Calculated properties

| Crystal | Space group | Case | Method | Result |
|---|---|---|---|---|
| ZnPb2SiO5 | P3m1, trigonal | - | PBE | density of states within about 0.2 eV of the Fermi level 0.119 states/eV per atom |
| CrMoC2 | P4/mmm | on the lattice of CrTaC2 | PBE | density of states within about 0.2 eV of the Fermi level 0.424 states/eV per atom; mean Fermi velocity 4.112 10⁵ m/s; spin polarisation near the Fermi level -5.55 %; largest spin moment on one atom 2.324 μB |
| Mo3CrN4 | P-3m1, trigonal | - | PBE | density of states within about 0.2 eV of the Fermi level 0.573 states/eV per atom |
| ordered Zr0.5Hf0.5C | Pmmn, orthorhombic | at the lattice parameters of ZrTiC2 | TPSS | density of states within about 0.2 eV of the Fermi level 0.137 states/eV per atom |
| B1 HfN | - | - | revPBE | density of states within about 0.2 eV of the Fermi level 0.299 states/eV per atom; mean Fermi velocity 11.04 10⁵ m/s |
| MnCo | P-6m2, hexagonal | - | PBEsol | density of states within about 0.2 eV of the Fermi level 1.280 states/eV per atom; mean Fermi velocity 3.181 10⁵ m/s |
| NiCuAl5 | R3m | - | r2SCAN | density of states within about 0.2 eV of the Fermi level 0.341 states/eV per atom |
| PtCoNiSi6 | Imm2, orthorhombic | - | PBE | density of states within about 0.2 eV of the Fermi level 0.167 states/eV per atom |
| Au2PdIn | Pmmm, orthorhombic | - | rev-vdW-DF2 | density of states within about 0.2 eV of the Fermi level 0.471 states/eV per atom; mean Fermi velocity 6.356 10⁵ m/s |
| KLiBr3 | R3c | on the lattice of KAgBr3 | LAK | density of states within about 0.2 eV of the Fermi level 1.393 states/eV per atom |
| MnPTe3 | - | sheet, +3% biaxial strain in its plane | PBEsol | density of states within about 0.2 eV of the Fermi level 0.802 states/eV per atom; spin polarisation near the Fermi level -45.83 %; largest spin moment on one atom 1.766 μB |
| La2Au4AgPb | R-3m | - | optB86b-vdW | density of states within about 0.2 eV of the Fermi level 0.403 states/eV per atom |